Computed values

We ran r²SCAN+rVV10 on the (011) face of K6ZnBi5 (space group Pmmn, orthorhombic) (outermost layer KBi, subsurface K) and found that its outward shift δz of outer Bi atoms with respect to mid-slab is -0.11 Å and its outward shift δz of outer K atoms with respect to mid-slab is 0.27 Å.
We ran HSE06 hybrid DFT on oxygen-site chlorine (Cl_O) in La2AgP2O (space group C2/m, monoclinic) (remark: further charges may be stable) and found that its transition level ε(+1/0) measured from the VBM is 0.58 eV and its transition level ε(+1/0) measured down from the CBM is 0.00 eV.
We ran HSE06 hybrid DFT on the (110) face of pyrite platinum pernitride (outermost layer N, subsurface Pt (out of Pt2N2) and N, from the bulk band edges) and found that its ionization energy is 5.63 eV.
When the (101) face of InGaAs2 (space group I-42d, tetragonal) (outermost layer half a plane of As, subsurface Ga) is calculated with r²SCAN+rVV10, the outward shift δz of outer As atoms with respect to mid-slab is -0.18 Å.
When the (10-11) face of SrAg5 (space group P6/mmm, hexagonal) (outermost layer half a plane of Ag, subsurface Ag and SrAg2) is calculated with r2SCAN meta-GGA, the directionally averaged tensile surface stress is 0.6 N/m.
We ran r²SCAN+rVV10 on the (110) face of coloradoite (mercury telluride) (outermost layer HgTe, subsurface HgTe) and found that its outward shift δz of outer Te atoms with respect to mid-slab is 0.24 Å and its outward shift δz of outer Hg atoms with respect to mid-slab is -0.62 Å.
We ran r²SCAN+rVV10 with HSE06 band edges on arsenic-site tin (Sn_As) in arsenic triselenide (space group P-1, triclinic) (2i site at (0.06, 0.13, 0.16)) and found that its transition level ε(0/-1) measured from the VBM is 0.54 eV and its transition level ε(0/-1) measured down from the CBM is 1.36 eV.
When the (101) face of Ag2MgSiTe4 (space group I-42m, tetragonal) (outermost layer half a plane of Mg, subsurface Te, from the bulk band edges) is calculated with HSE06 hybrid DFT, the ionization energy is 5.79 eV.